Simulation summary

Q: What does DFT (PBEsol) give for the (100) facet of Au6Cu3Ga2 in P-1, No. 2 (9.1 Å film)?
A: The work function Φ is 4.8 eV.